Computed values

r2SCAN meta-GGA run on orthorhombic ZnLi2GeO4 in Pmn2_1, #31 finished: B0 = 96 GPa
r²SCAN+rVV10 run on rhombohedral In4MnLiSe8 in R3m, #160 finished: density of states at the Fermi level = 0.21 per eV per atom
r2SCAN meta-GGA run on Ta5Nb7 in Cmmm finished: 5d-projected electron count per Ta site in the occupied bands = 3.9, band center ε_5d − EF of occupied Ta states = -1.70 eV, 4d-projected electron count per Nb site in the occupied bands = 4.3, band center ε_4d − EF of occupied Nb states = -1.66 eV
r2SCAN meta-GGA run on monoclinic Np2MgBa3O9 in C2, #5, 237Np nuclear gamma resonance (NGR) spectrum finished: Np Mössbauer isomer shift with respect to NpAl2 = -39 mm/s
r2SCAN meta-GGA run on orthorhombic Ga2IrLa6 in Amm2, #38 finished: elastic constant C44 = 15.1 GPa, elastic constant C55 = 20.0 GPa, elastic constant C66 = 22.1 GPa
r²SCAN+U shifted to the HSE06 gap run on CoAs2O6 in P-31m finished: real part of the refractive index at 589 nm with the electric field perpendicular to c = 2.01, real part of the refractive index for E ∥ c at 589 nm = 1.95
r²SCAN+rVV10 run on beta-Sb2Te3 in C2/m finished: bare plasma frequency ωpl = 5.83 eV, rms band velocity at the Fermi level = 13.3 ×10⁵ m/s, product of electrical resistivity ρ and carrier mean free path λ = 20.1 ×10⁻¹⁶ Ω m², minimum plasma energy ħω_p = 1.20 eV, largest principal value of ωp = 9.91 eV, product of resistivity and electron mean free path along the most favourable axis = 7.04 ×10⁻¹⁶ Ω m²
r2SCAN meta-GGA run on tetragonal AgMg4As3O12 in I-42d, #122 finished: 2p-projected electron count per O site in the occupied bands = 5.1, occupied O 2p band center relative to the valence band maximum = -3.58 eV
r2SCAN meta-GGA run on tetragonal BiIn4Pd15 in P4/mmm, #123 finished: absorptive part of the interband relative permittivity at 0.5 eV = 55, absorptive part of the interband relative permittivity at 0.75 eV = 35, absorptive part of the interband relative permittivity at 1 eV = 34, absorptive part of the interband relative permittivity at 1.25 eV = 38, absorptive part of the interband relative permittivity at 1.5 eV = 40, absorptive part of the interband relative permittivity at 2 eV = 27
r2SCAN meta-GGA run on Ca3Au8Sb in R3m finished: density of states at the Fermi level = 0.33 per eV per atom
r2SCAN meta-GGA run on Sc2Fe9Ga8 in R-3m finished: density of states at the Fermi level = 0.40 per eV per atom
r2SCAN meta-GGA run on monoclinic Sn3InRh2Ca2 in Cm, #8 finished: density of states at the Fermi level = 0.39 per eV per atom
r2SCAN meta-GGA run on orthorhombic Zn5Ag5Ba2 in Amm2, #38 finished: average volume of barium atoms by Bader partitioning = 28.1 Å³, average volume of silver atoms by Bader partitioning = 23.5 Å³, average volume of zinc atoms by Bader partitioning = 16.8 Å³
r2SCAN meta-GGA run on hexagonal NbTi2B6 in P6/mmm, #191 finished: spectral reflectance R(λ) at 450 nm = 50 %, spectral reflectance R(λ) at 550 nm = 53 %, spectral reflectance R(λ) at 633 nm = 54 %, spectral reflectance R(λ) at 650 nm = 54 %
r2SCAN meta-GGA run on monoclinic Al3Pd2Ca2 in C2/m, #12 finished: absorptive part of the interband relative permittivity at 3 eV = 7.5, absorptive part of the interband relative permittivity at 5 eV = 5.2
r²SCAN+U run on CaCu3Mn2Ru2O12 in C2/m finished: Cu–O nearest-neighbor distance = 1.93 Å, Ru–O nearest-neighbor distance = 1.94 Å, Mn–O nearest-neighbor distance = 1.95 Å, Ca–O nearest-neighbor distance = 2.55 Å